Computed values

Crystal & Space group & Functional & Remark & Result \\
\hline
hexagonal K$_4$Na$_2$BiSb & P$\bar{6}$m2 & r²SCAN+rVV10 shifted to the HSE06 gap & - & theoretical onset–gap separation (E$_{onset}$ − E$_{gap}$) 0.22 eV; direct absorption onset at α = 10 μm⁻¹ 1.96 eV; direct absorption coefficient at 589 nm 19 per μm; photovoltaic efficiency limit of a 0.5 μm film from direct optical transitions 18.7 % \\
monoclinic Li$_3$Sm$_2$DySe$_6$ & C2/m & r²SCAN shifted to the HSE06 gap & 4f levels left out & theoretical onset–gap separation (E$_{onset}$ − E$_{gap}$) 1.08 eV; direct absorption onset at α = 10 μm⁻¹ 3.38 eV; direct absorption coefficient at 589 nm 0.00 per μm; photovoltaic efficiency limit of a 0.5 μm film from direct optical transitions 1.5 % \\
tetragonal Rb$_4$FeSbCl$_{12}$ & P4/mmm & r²SCAN+U+rVV10 shifted to the HSE06 gap & - & theoretical onset–gap separation (E$_{onset}$ − E$_{gap}$) 0.33 eV; direct absorption onset at α = 10 μm⁻¹ 3.96 eV; direct absorption coefficient at 589 nm 0.70 per μm; photovoltaic efficiency limit of a 0.5 μm film from direct optical transitions 15.7 % \\
monoclinic Li$_2$Y$_2$PaS$_6$ & C2/m & r²SCAN shifted to the HSE06 gap & - & theoretical onset–gap separation (E$_{onset}$ − E$_{gap}$) 0.07 eV; direct absorption onset at α = 10 μm⁻¹ 4.49 eV; direct absorption coefficient at 589 nm 8.3 per μm; photovoltaic efficiency limit of a 0.5 μm film from direct optical transitions 23.6 % \\
monoclinic Pa$_2$SeBr$_8$ & C2/m & r²SCAN+rVV10 shifted to the HSE06 gap & - & theoretical onset–gap separation (E$_{onset}$ − E$_{gap}$) 0.00 eV; direct absorption onset at α = 10 μm⁻¹ 2.11 eV; photovoltaic efficiency limit of a 0.5 μm film from direct optical transitions 22.3 % \\
MgFeO3 & R-3 & r²SCAN+U shifted to the HSE06 gap & - & theoretical onset–gap separation (E$_{onset}$ − E$_{gap}$) 0.08 eV; direct absorption onset at α = 10 μm⁻¹ 1.89 eV; direct absorption coefficient at 589 nm 34 per μm; photovoltaic efficiency limit of a 0.5 μm film from direct optical transitions 25.2 % \\
rhombohedral Bi$_5$Ga$_3$Cl$_{12}$ & R$\bar{3}$c & r²SCAN shifted to the HSE06 gap + SOC & - & theoretical onset–gap separation (E$_{onset}$ − E$_{gap}$) 0.01 eV; direct absorption onset at α = 10 μm⁻¹ 2.90 eV; direct absorption coefficient at 589 nm 9.0 per μm; photovoltaic efficiency limit of a 0.5 μm film from direct optical transitions 13.4 % \\
Fe2VSe4 & Cm & r²SCAN shifted to the HSE06 gap & - & theoretical onset–gap separation (E$_{onset}$ − E$_{gap}$) 0.04 eV; direct absorption onset at α = 10 μm⁻¹ 0.96 eV; direct absorption coefficient at 589 nm 42 per μm; photovoltaic efficiency limit of a 0.5 μm film from direct optical transitions 23.6 % \\
trigonal Cs$_6$Mn$_3$Cl$_{14}$ & P3 & r²SCAN+U+rVV10 shifted to the HSE06 gap & - & theoretical onset–gap separation (E$_{onset}$ − E$_{gap}$) 0.00 eV; direct absorption onset at α = 10 μm⁻¹ 2.80 eV; direct absorption coefficient at 589 nm 0.11 per μm; photovoltaic efficiency limit of a 0.5 μm film from direct optical transitions 15.4 % \\
monoclinic Tl$_2$PuS$_3$ & P2$_1$/m & r²SCAN+rVV10 shifted to the HSE06 gap & - & theoretical onset–gap separation (E$_{onset}$ − E$_{gap}$) 0.15 eV; direct absorption onset at α = 10 μm⁻¹ 1.63 eV; direct absorption coefficient at 589 nm 23 per μm; photovoltaic efficiency limit of a 0.5 μm film from direct optical transitions 26.7 % \\
tetragonal AgZn$_2$AlO$_4$ & I$\bar{4}$2m & r²SCAN shifted to the HSE06 gap & - & theoretical onset–gap separation (E$_{onset}$ − E$_{gap}$) 0.55 eV; direct absorption onset at α = 10 μm⁻¹ 4.20 eV; direct absorption coefficient at 589 nm 0.00 per μm; photovoltaic efficiency limit of a 0.5 μm film from direct optical transitions 9.2 % \\
monoclinic Li$_2$TlBi$_3$S$_6$ & C2/m & r²SCAN shifted to the HSE06 gap & - & theoretical onset–gap separation (E$_{onset}$ − E$_{gap}$) 0.70 eV; direct absorption onset at α = 10 μm⁻¹ 2.38 eV; direct absorption coefficient at 589 nm 7.1 per μm; photovoltaic efficiency limit of a 0.5 μm film from direct optical transitions 17.7 % \\
mückeite (BiCuNiS$_3$) & - & r²SCAN shifted to the HSE06 gap & - & theoretical onset–gap separation (E$_{onset}$ − E$_{gap}$) 0.11 eV; direct absorption onset at α = 10 μm⁻¹ 1.69 eV; direct absorption coefficient at 589 nm 40 per μm; photovoltaic efficiency limit of a 0.5 μm film from direct optical transitions 29.3 % \\
rhombohedral ZrV(PO$_4$)$_3$ & R3c & r²SCAN shifted to the HSE06 gap & - & theoretical onset–gap separation (E$_{onset}$ − E$_{gap}$) 0.03 eV; direct absorption onset at α = 10 μm⁻¹ 2.88 eV; direct absorption coefficient at 589 nm 0.00 per μm; photovoltaic efficiency limit of a 0.5 μm film from direct optical transitions 9.6 % \\
orthorhombic MnO$_2$ & Pbcn & r²SCAN+U shifted to the HSE06 gap & - & theoretical onset–gap separation (E$_{onset}$ − E$_{gap}$) 0.35 eV; direct absorption onset at α = 10 μm⁻¹ 2.80 eV; direct absorption coefficient at 589 nm 0.00 per μm; photovoltaic efficiency limit of a 0.5 μm film from direct optical transitions 8.5 % \\
orthorhombic Sr$_3$O$_2$(AsO$_4$) & Cmc2$_1$ & r²SCAN shifted to the HSE06 gap & - & theoretical onset–gap separation (E$_{onset}$ − E$_{gap}$) 0.00 eV; direct absorption onset at α = 10 μm⁻¹ 2.37 eV; direct absorption coefficient at 589 nm 0.00 per μm; photovoltaic efficiency limit of a 0.5 μm film from direct optical transitions 13.9 % \\
orthorhombic SrGdAuSe$_3$ & Cmcm & r²SCAN+rVV10 shifted to the HSE06 gap & - & theoretical onset–gap separation (E$_{onset}$ − E$_{gap}$) 0.20 eV; direct absorption onset at α = 10 μm⁻¹ 2.91 eV; direct absorption coefficient at 589 nm 0.69 per μm; photovoltaic efficiency limit of a 0.5 μm film from direct optical transitions 18.5 % \\
K2Li2ThTe4 & C2/m & r²SCAN+rVV10 shifted to the HSE06 gap & - & theoretical onset–gap separation (E$_{onset}$ − E$_{gap}$) 0.16 eV; direct absorption onset at α = 10 μm⁻¹ 2.97 eV; direct absorption coefficient at 589 nm 0.35 per μm; photovoltaic efficiency limit of a 0.5 μm film from direct optical transitions 18.1 % \\
tetragonal RbGeBr$_2$Cl & P4/mmm & r²SCAN+rVV10 shifted to the HSE06 gap & - & theoretical onset–gap separation (E$_{onset}$ − E$_{gap}$) 0.04 eV; direct absorption onset at α = 10 μm⁻¹ 1.91 eV; direct absorption coefficient at 589 nm 13 per μm; photovoltaic efficiency limit of a 0.5 μm film from direct optical transitions 23.4 % \\
UV3O10 & P-1 & r²SCAN+U shifted to the HSE06 gap & - & theoretical onset–gap separation (E$_{onset}$ − E$_{gap}$) 0.02 eV; direct absorption onset at α = 10 μm⁻¹ 3.10 eV; direct absorption coefficient at 589 nm 0.00 per μm; photovoltaic efficiency limit of a 0.5 μm film from direct optical transitions 15.7 % \\
triclinic Rb$_2$VTe$_2$S & P$\bar{1}$ & r²SCAN+rVV10 shifted to the HSE06 gap & - & theoretical onset–gap separation (E$_{onset}$ − E$_{gap}$) 0.09 eV; direct absorption onset at α = 10 μm⁻¹ 2.48 eV; direct absorption coefficient at 589 nm 2.3 per μm; photovoltaic efficiency limit of a 0.5 μm film from direct optical transitions 17.3 % \\
triclinic Mg$_3$Ti$_9$O$_{20}$ & P1 & r²SCAN+U shifted to the HSE06 gap & - & theoretical onset–gap separation (E$_{onset}$ − E$_{gap}$) 0.11 eV; direct absorption onset at α = 10 μm⁻¹ 1.11 eV; direct absorption coefficient at 589 nm 4.4 per μm; photovoltaic efficiency limit of a 0.5 μm film from direct optical transitions 24.8 % \\
rhombohedral Ca$_2$AsAt & R$\bar{3}$m & r²SCAN+rVV10 shifted to the HSE06 gap & - & theoretical onset–gap separation (E$_{onset}$ − E$_{gap}$) 0.11 eV; direct absorption onset at α = 10 μm⁻¹ 2.68 eV; direct absorption coefficient at 589 nm 0.00 per μm; photovoltaic efficiency limit of a 0.5 μm film from direct optical transitions 13.8 % \\
trigonal K$_3$AgNp$_2$O$_9$ & P$\bar{3}$m1 & r²SCAN shifted to the HSE06 gap & - & theoretical onset–gap separation (E$_{onset}$ − E$_{gap}$) 0.56 eV; direct absorption onset at α = 10 μm⁻¹ 2.76 eV; direct absorption coefficient at 589 nm 0.81 per μm; photovoltaic efficiency limit of a 0.5 μm film from direct optical transitions 11.4 % \\
TlMoHCl6 & P1 & r²SCAN+U+rVV10 shifted to the HSE06 gap & - & theoretical onset–gap separation (E$_{onset}$ − E$_{gap}$) 0.62 eV; direct absorption onset at α = 10 μm⁻¹ 2.41 eV; direct absorption coefficient at 589 nm 0.44 per μm; photovoltaic efficiency limit of a 0.5 μm film from direct optical transitions 16.2 % \\
Na4Ho3TmSe8 & No. 166 & r²SCAN+rVV10 shifted to the HSE06 gap & 4f levels left out & theoretical onset–gap separation (E$_{onset}$ − E$_{gap}$) 0.98 eV; direct absorption onset at α = 10 μm⁻¹ 3.70 eV; direct absorption coefficient at 589 nm 0.00 per μm; photovoltaic efficiency limit of a 0.5 μm film from direct optical transitions 0.7 % \\
tetragonal CeOSe & P4/nmm & r²SCAN shifted to the HSE06 gap & - & theoretical onset–gap separation (E$_{onset}$ − E$_{gap}$) 0.04 eV; direct absorption onset at α = 10 μm⁻¹ 0.96 eV; direct absorption coefficient at 589 nm 65 per μm; photovoltaic efficiency limit of a 0.5 μm film from direct optical transitions 17.5 % \\
tetragonal Ca$_3$BiP & P4/mbm & r²SCAN shifted to the HSE06 gap + SOC & - & theoretical onset–gap separation (E$_{onset}$ − E$_{gap}$) 0.36 eV; direct absorption onset at α = 10 μm⁻¹ 1.66 eV; direct absorption coefficient at 589 nm 23 per μm; photovoltaic efficiency limit of a 0.5 μm film from direct optical transitions 14.6 % \\
monoclinic KAgBiCl$_6$ & C2 & r²SCAN+rVV10 shifted to the HSE06 gap & - & theoretical onset–gap separation (E$_{onset}$ − E$_{gap}$) 0.04 eV; direct absorption onset at α = 10 μm⁻¹ 2.78 eV; direct absorption coefficient at 589 nm 0.23 per μm; photovoltaic efficiency limit of a 0.5 μm film from direct optical transitions 22.0 % \\
orthorhombic CeEuAgTe$_3$ & Cmcm & r²SCAN+rVV10 shifted to the HSE06 gap & - & theoretical onset–gap separation (E$_{onset}$ − E$_{gap}$) 0.18 eV; direct absorption onset at α = 10 μm⁻¹ 1.78 eV; direct absorption coefficient at 589 nm 4.6 per μm; photovoltaic efficiency limit of a 0.5 μm film from direct optical transitions 26.9 % \\
Na3Pb2PaTe6 & C2/m & r²SCAN+rVV10 shifted to the HSE06 gap & - & theoretical onset–gap separation (E$_{onset}$ − E$_{gap}$) 0.35 eV; direct absorption onset at α = 10 μm⁻¹ 2.33 eV; direct absorption coefficient at 589 nm 0.60 per μm; photovoltaic efficiency limit of a 0.5 μm film from direct optical transitions 17.1 % \\
monoclinic TmSc$_2$In$_3$Se$_6$ & C2/m & r²SCAN+rVV10 shifted to the HSE06 gap & 4f levels left out & theoretical onset–gap separation (E$_{onset}$ − E$_{gap}$) 1.11 eV; direct absorption onset at α = 10 μm⁻¹ 2.29 eV; direct absorption coefficient at 589 nm 5.6 per μm; photovoltaic efficiency limit of a 0.5 μm film from direct optical transitions 7.7 % \\